{"compound": "rhombohedral CaGeO3", "space_group": "R-3", "method": "r²SCAN", "ρ [g/cm³]": 4.61, "formation energy with respect to competing phases [meV per atom]": 83, "cohesive energy [eV per atom]": 5.35, "measured": "CaGeO3 (perovskite, Pnma): density = 5.17 g/cm³"}
{"compound": "orthorhombic sodium indium antimonide (NaInSb4)", "space_group": "F222", "method": "r2SCAN+rVV10", "ρ [g/cm³]": 5.07, "formation energy with respect to competing phases [meV per atom]": 38, "cohesive energy [eV per atom]": 2.67}
{"compound": "tetragonal SrLa2Nb2WO12", "space_group": "I41/a", "method": "r²SCAN", "ρ [g/cm³]": 5.98, "formation energy with respect to competing phases [meV per atom]": 12, "cohesive energy [eV per atom]": 6.82}
{"compound": "rhombohedral strontium yttrium nitride (Sr2YN2)", "space_group": "R-3m", "method": "r²SCAN", "ρ [g/cm³]": 4.31, "formation energy with respect to competing phases [meV per atom]": 63, "cohesive energy [eV per atom]": 4.59, "Fermi-level density of states [per eV per atom]": 0.15}
{"compound": "triclinic MgInGaTe2Se2", "space_group": "P1", "method": "r2SCAN+rVV10", "ρ [g/cm³]": 4.95, "formation energy with respect to competing phases [meV per atom]": 42, "cohesive energy [eV per atom]": 3.30}
{"compound": "trigonal Lu3SiSe2", "space_group": "P-3m1", "method": "r²SCAN", "ρ [g/cm³]": 8.56, "formation energy with respect to competing phases [meV per atom]": 62, "cohesive energy [eV per atom]": 5.31, "Fermi-level density of states [per eV per atom]": 0.26}
{"compound": "Ca7ZrTi8N16", "space_group": "P4mm", "method": "r²SCAN", "ρ [g/cm³]": 3.84, "formation energy with respect to competing phases [meV per atom]": 93, "cohesive energy [eV per atom]": 5.80, "Fermi-level density of states [per eV per atom]": 0.36}
{"compound": "tetragonal lithium titanium niobium oxide (LiTiNbO5)", "space_group": "I4/m", "method": "r²SCAN", "ρ [g/cm³]": 3.85, "formation energy with respect to competing phases [meV per atom]": 78, "cohesive energy [eV per atom]": 6.28}
{"compound": "trigonal Ti4Al2CO", "space_group": "P-3m1", "method": "r²SCAN", "ρ [g/cm³]": 4.25, "formation energy with respect to competing phases [meV per atom]": 55, "cohesive energy [eV per atom]": 5.72, "Fermi-level density of states [per eV per atom]": 0.40}
{"compound": "IrGe2", "space_group": "Fm-3m", "method": "rev-vdW-DF2", "ρ [g/cm³]": 10.62, "formation energy with respect to competing phases [meV per atom]": 59, "Fermi-level density of states [per eV per atom]": 0.39}
{"compound": "trigonal CoAl5(BO3)6", "space_group": "P321", "method": "r²SCAN", "ρ [g/cm³]": 3.83, "formation energy with respect to competing phases [meV per atom]": 12, "cohesive energy [eV per atom]": 6.48}
{"compound": "pyrochlore Ca2Ir2O7", "method": "r²SCAN", "ρ [g/cm³]": 7.24, "formation energy with respect to competing phases [meV per atom]": -13, "cohesive energy [eV per atom]": 5.28, "Fermi-level density of states [per eV per atom]": 0.44}
{"compound": "monoclinic scandium hafnium sulfide (Sc2HfS5)", "space_group": "C2/m", "method": "r2SCAN+rVV10", "ρ [g/cm³]": 4.05, "formation energy with respect to competing phases [meV per atom]": 24, "cohesive energy [eV per atom]": 5.85}
{"compound": "Nb4VBeZn2", "space_group": "I4/mcm", "method": "r²SCAN", "ρ [g/cm³]": 7.58, "formation energy with respect to competing phases [meV per atom]": 71, "cohesive energy [eV per atom]": 4.71, "Fermi-level density of states [per eV per atom]": 0.70}
{"compound": "tetragonal Li2CdGeS4", "space_group": "I-42m", "method": "r²SCAN", "ρ [g/cm³]": 3.21, "formation energy with respect to competing phases [meV per atom]": 8, "cohesive energy [eV per atom]": 3.49}
{"compound": "Cs2SnBrCl5", "space_group": "I4mm", "method": "r²SCAN", "ρ [g/cm³]": 3.60, "formation energy with respect to competing phases [meV per atom]": 3, "cohesive energy [eV per atom]": 3.12}
{"compound": "rhombohedral silver scandium sulfide (AgScS2)", "space_group": "R-3m", "method": "r²SCAN", "ρ [g/cm³]": 4.63, "formation energy with respect to competing phases [meV per atom]": 29, "cohesive energy [eV per atom]": 4.60}
{"compound": "tetragonal IrPd2Ag intermetallic", "space_group": "P4/mmm", "method": "r²SCAN", "ρ [g/cm³]": 13.91, "formation energy with respect to competing phases [meV per atom]": 135, "cohesive energy [eV per atom]": 4.45, "Fermi-level density of states [per eV per atom]": 0.80}
{"compound": "tetragonal ordered Mg3As1.5P0.5", "space_group": "P42/nmc", "method": "r2SCAN+rVV10", "ρ [g/cm³]": 2.89, "formation energy with respect to competing phases [meV per atom]": 24, "cohesive energy [eV per atom]": 3.13}
{"compound": "trigonal titanium rhenium oxide (TiRe5O18)", "space_group": "P-3m1", "method": "r²SCAN", "ρ [g/cm³]": 6.63, "formation energy with respect to competing phases [meV per atom]": 20, "cohesive energy [eV per atom]": 5.79, "Fermi-level density of states [per eV per atom]": 0.18}
{"compound": "hexagonal Nb2B2C", "space_group": "P-6m2", "method": "r²SCAN", "ρ [g/cm³]": 7.27, "formation energy with respect to competing phases [meV per atom]": 35, "cohesive energy [eV per atom]": 7.27, "Fermi-level density of states [per eV per atom]": 0.31}
{"compound": "IrP2", "space_group": "P21/c", "method": "r²SCAN", "ρ [g/cm³]": 9.22, "formation energy with respect to competing phases [meV per atom]": -137, "cohesive energy [eV per atom]": 5.46, "measured": "density = 9.32 g/cm³ (300 K)"}
{"compound": "tetragonal HgAl2GeSb4", "space_group": "I-42m", "method": "r²SCAN", "ρ [g/cm³]": 5.57, "formation energy with respect to competing phases [meV per atom]": 47, "cohesive energy [eV per atom]": 2.80}
{"compound": "cubic scandium aluminum nitride (Sc6Al2N)", "space_group": "Fm-3m", "method": "r²SCAN", "ρ [g/cm³]": 3.22, "formation energy with respect to competing phases [meV per atom]": 50, "cohesive energy [eV per atom]": 4.76, "Fermi-level density of states [per eV per atom]": 0.90}
{"compound": "Ba4Bi3SnO12", "space_group": "R-3", "method": "r²SCAN", "ρ [g/cm³]": 7.72, "cohesive energy [eV per atom]": 4.71, "Fermi-level density of states [per eV per atom]": 0.138}
{"compound": "tetragonal cesium calcium hydride (Cs2CaH4)", "space_group": "I4/mmm", "method": "r²SCAN", "ρ [g/cm³]": 3.14, "formation energy with respect to competing phases [meV per atom]": -5, "cohesive energy [eV per atom]": 2.28}
{"compound": "hexagonal Mn3Co3GeSiP", "space_group": "P-6", "method": "r²SCAN", "ρ [g/cm³]": 7.28, "formation energy with respect to competing phases [meV per atom]": 32, "cohesive energy [eV per atom]": 4.41, "Fermi-level density of states [per eV per atom]": 0.32}
{"compound": "tetragonal indium telluride (In2Te)", "space_group": "P4/nmm", "method": "r2SCAN+rVV10", "ρ [g/cm³]": 6.78, "formation energy with respect to competing phases [meV per atom]": 110, "cohesive energy [eV per atom]": 2.78, "Fermi-level density of states [per eV per atom]": 0.24, "measured": "In2Te (phase not stated): density = 6.47 g/cm³"}
{"compound": "BaAg8", "space_group": "Cmcm", "method": "r²SCAN", "ρ [g/cm³]": 8.22, "formation energy with respect to competing phases [meV per atom]": 37, "cohesive energy [eV per atom]": 2.85, "Fermi-level density of states [per eV per atom]": 0.28}
{"compound": "orthorhombic lanthanum cadmium scandium oxide (LaCdScO4)", "space_group": "Pnma", "method": "r²SCAN", "ρ [g/cm³]": 6.43, "formation energy with respect to competing phases [meV per atom]": 80, "cohesive energy [eV per atom]": 5.93}
{"compound": "rhombohedral ordered Ga0.5Al1.5O3", "space_group": "R3", "method": "r²SCAN", "ρ [g/cm³]": 4.67, "formation energy with respect to competing phases [meV per atom]": 10, "cohesive energy [eV per atom]": 6.06}
{"compound": "trigonal mercury tantalum selenide (Hg2Ta3Se6)", "space_group": "P3m1", "method": "r2SCAN+rVV10", "ρ [g/cm³]": 9.06, "formation energy with respect to competing phases [meV per atom]": 22, "cohesive energy [eV per atom]": 4.63, "Fermi-level density of states [per eV per atom]": 0.48}